Calculated properties

Q: What does PBE+D3(BJ) give for a two-dimensional structure of MoSe₄W in No. 59 (2 layers thick)?
A: The electron affinity is 3.8 eV.

Task: estimate the HSE06@PBE result for a two-dimensional structure of Ga₄SSe₃ (remark: doubtful).
Answer: electron affinity 3.5 eV

Task: estimate the HSE06 result for a two-dimensional structure of Ge₄SSeTe₂ in No. 11 (1-layer-thick film).
Answer: electron affinity 3.5 eV

Q: What does PBE give for the (110) surface plane of cubic gallium phosphide (film thickness 15.4 Å)?
A: The electron affinity is 4.1 eV.
Measurements on it find an electron affinity of 3.45 eV (single crystal, (110) face, cleaved surface, approximate preliminary value, photoemission).

Q: What does r²SCAN+rVV10 give for a sheet of WMoO6 in Pmn21 (2 layers)?
A: The electron affinity is 7.5 eV.

Task: estimate the HSE06 result for the (100) surface plane of InN₄Sc₂Y in No. 119 (film thickness 11.6 Å).
Answer: electron affinity 2.3 eV

Task: estimate the PBEsol result for the (100) surface of Hg5Se4Te in I-4m2 (4.4 Å film).
Answer: electron affinity 4.2 eV

Task: estimate the PBE result for the (10-10) surface plane of wurtzite cadmium telluride (film thickness 12.1 Å).
Answer: electron affinity 4.1 eV
When CdTe (F-43m) is measured, the electron affinity is 4.28 eV (p-type).

Q: What does PBE give for Se_Mo⁰ in a sheet of MoSeTe (36-atom supercell) (remark: doubtful)?
A: The electron affinity is 4.7 eV.

Task: estimate the PW91 result for the (11-20) surface plane of wurtzite cadmium sulfide (film thickness 10.3 Å).
Answer: electron affinity 4.3 eV
Experiment gives CdS (P63mc) an electron affinity of 4.5 eV (n-type).

Task: estimate the PBE+D3(BJ) result for a two-dimensional structure of S₄Ta₂Zn in No. 164 (1-layer-thick film).
Answer: electron affinity 5.2 eV

Q: What does WC give for the (10-10) surface plane of wurtzite zinc selenide in No. 186 (film thickness 10.3 Å)?
A: The electron affinity is 4.0 eV.
In the lab, ZnSe (cubic, F-43m) shows an electron affinity of 4.09 eV.

Q: What does PBE give for a two-dimensional structure of molybdenum sulfide selenide (MoSeS) in No. 164 (2 layers thick)?
A: The electron affinity is 4.6 eV.

Q: What does PBEsol give for the (010) surface plane of AsGa₂P in No. 8 (film thickness 11.7 Å)?
A: The electron affinity is 4.0 eV.

Q: What does PBE give for the (11-20) surface plane of Cd₂SeTe in No. 156 (film thickness 11.3 Å)?
A: The electron affinity is 4.2 eV.

Q: What does LDA give for a two-dimensional structure of BiSbSe₃ in No. 160 (2 layers thick)?
A: The electron affinity is 5.1 eV.

Task: estimate the LDA result for the (11-20) surface plane of CuPt-type AsGa₂Sb (film thickness 8.5 Å).
Answer: electron affinity 4.1 eV

Task: estimate the r²SCAN+rVV10 result for a two-dimensional structure of Se₆Sn₂Zr in No. 12 (2 layers thick).
Answer: electron affinity 5.7 eV

Task: estimate the AM05 result for the (11-20) surface plane of CuGaSTe in No. 160 (film thickness 4.0 Å).
Answer: electron affinity 3.4 eV

Q: What does PBEsol+D3 give for a two-dimensional structure of O₄Sn₃Zn in No. 107 (2 layers thick) (remark: doubtful)?
A: The electron affinity is 3.4 eV.

Q: What does BLYP give for the (010) surface plane of Bi₃S₂SbTe₄ in No. 8 (film thickness 4.2 Å)?
A: The electron affinity is 3.1 eV.

Task: estimate the PBEsol result for the (11-20) surface plane of GaIn₄P₃Sb₂ in No. 160 (film thickness 4.3 Å).
Answer: electron affinity 3.7 eV

Q: What does PBE0+D4 give for the (11-20) surface plane of IGZO (InGaZnO₄) in No. 160 (film thickness 8.4 Å) (remark: doubtful: the cell's symmetry or starting geometry may have kept it from a lower structure)?
A: The electron affinity is 3.9 eV.

Task: estimate the PBEsol result for the (11-20) surface plane of CSi₄ in No. 160 (film thickness 3.5 Å).
Answer: electron affinity 4.5 eV

Task: estimate the PBEsol result for the (11-20) surface of Li2TaNbO6 in R-3 (5.2 Å film).
Answer: electron affinity 3.5 eV

Q: What does HSE06@PBE give for a film with its surfaces parallel to the (110) planes of indium phosphide (InP) (around 13 angstroms thick, outermost phosphorus swapped out for arsenic)?
A: The electron affinity is 3.9 eV.

Task: estimate the PBE result for the (100) surface of SnSi2C3 in Imm2 (8.1 Å film).
Answer: electron affinity 4.8 eV

Q: What does PBE0@PBE give for the (100) surface of CsCNS in Pnma (11.9 Å film)?
A: The electron affinity is 0.8 eV.

Task: estimate the PBEsol result for the (110) surface plane of zinc-blende cadmium selenide in No. 216 (film thickness 12.9 Å).
Answer: electron affinity 4.6 eV
When CdSe (wurtzite, P63mc) is measured, the electron affinity is 4.95 eV (300 K).

Task: estimate the PBE result for the (11-20) surface plane of CdSSeZn in No. 156 (film thickness 8.1 Å).
Answer: electron affinity 4.0 eV

Q: What does r²SCAN give for the (100) surface plane of silver copper sulfide (AgCuS) in No. 63 (film thickness 7.8 Å)?
A: The electron affinity is 3.9 eV.

Task: estimate the WC result for the (11-20) surface plane of CdCrSe₂ in No. 160 (film thickness 4.2 Å).
Answer: electron affinity 4.1 eV